First-principles data

Q: What does r2SCAN+SOC + Boltzmann transport with a constant mean free path give for orthorhombic Cu5Cs2Se4 (Cmcm) (after r2SCAN structural relaxation, unit cell with a < c < b) (remark: the same calculation in r2SCAN missed its lab check; so anisotropic that a polycrystal's value can lie far from the mean; numerically unsure, as it hardly conducts in one direction)?
A: The apparent Hall density at T = 295 K based on the magnitude of the average RH is 0.104 ×10²² cm⁻³.